Calculated properties

According to r²SCAN, RhAcN in P4/mmm (species: N2) has an energy cost of N₂ loss of 2.20 eV per molecule and a relative mass loss Δm/m0 for the first N₂ release step of 2.0 %.
According to r²SCAN, K2Cu3FeS4 in C222 has an E_f of -0.81 eV/atom.
At the a learned potential (on structures that it relaxed and DFT didn't) level, Na₂CdS₂ in Pbcn (ion: Na, by: vacancy, directions: 1) shows a MLIP energy barrier for sodium migration via the vacancy mechanism of 0.03 eV.
At the r2SCAN+U level, Ag₂AlCrO₄ in P-3m1 shows a net magnetization of 0.00 μ_B/atom.
According to r²SCAN, Ca₂MnTcO₆ in P2₁/c has a maximum atomic magnetic moment μ_max of 2.32 μB, a magnetization of 0.00 T and an E(lowest non-FM order) − E(FM) of -76 meV per magnetic atom.
According to r²SCAN, ordered K₀.₅Li₀.₅N₃ in I4/mcm has a ρ_calc of 1.77 g/cm³, an E_compound − E_competing phases of 41 meV atom⁻¹ and a cohesive energy of 4.06 eV/atom.
According to HSE, BaCdS₂ in P3m1 has a calculated band gap of 2.31 eV.
At the vdW-DF3-opt2 level, ZnSiTe3 in C2/m shows a ρ_calc of 4.97 g/cm³ and an E_compound − E_competing phases of 65 meV atom⁻¹.
According to HSE, Mg₃WN₄ in Fmm2 has a net magnetization of 0.00 μ_B/atom.
At the GGA-PBE level, HgF₂ in Pnma shows a net magnetization of 0.00 μ_B/atom.
According to HSE, Lu₂MgTiO₆ in P2₁/c has a calculated minimum direct band gap of 3.97 eV.
At the r²SCAN level, Li₆BeSiH₄ in I4/mmm shows an atomic volume of 9.8 Å³ per atom.
According to r2SCAN+U, Ba₂CoF₆ in I4/mmm has a net magnetization of 0.00 μ_B/atom.
At the r²SCAN level, Y₂Fe₁₂Co₅ in R-3m shows an E_f of -0.05 eV/atom.
According to r2SCAN+U, LuUCl₈ in I-4 (remark: the magnetic order is undecided) has a maximum atomic magnetic moment μ_max of 1.06 μB, a magnetization of 0.05 T and an E(lowest non-FM order) − E(FM) of 0.0 meV per magnetic atom.
According to r²SCAN, KTiF₄ in Cmcm has a ρ_calc of 2.87 g/cm³, an E_compound − E_competing phases of -21 meV atom⁻¹ and a cohesive energy of 5.03 eV/atom.
According to r²SCAN, CdInV2O6 in Pmn21 has a calculated band gap of 0.00 eV.
According to r²SCAN, V₃Cr₂B₁₂ in R-3m has a maximum atomic magnetic moment μ_max of 1.64 μB, a magnetization of 0.00 T and an abs(P(EF)) of 0.0 %.
According to HSE, Rb₂AuSb in Cmcm has a HSE06 bulk modulus of 16 GPa, a modulus of rigidity from HSE06 of 6 GPa and a Young's modulus E from the HSE06 hybrid functional of 17 GPa.
According to r²SCAN, BaCd2P2 in Pnma has an E_f of -0.73 eV/atom.
At the r²SCAN level, EuCuO₂ in R-3m shows an E_f of -2.17 eV/atom.
At the vdW-DF3-opt2 level, WOSCl2 in Imm2 shows a calculated band gap of 1.86 eV.
At the r2SCAN+rVV10 level, CrTaF₇ in Imma shows a maximum atomic magnetic moment μ_max of 3.03 μB, a magnetization of 0.00 T and an E(lowest non-FM order) − E(FM) of -5 meV per magnetic atom.
According to r2SCAN+U, VICl2 in P-1 has a net magnetization of 0.00 μ_B/atom.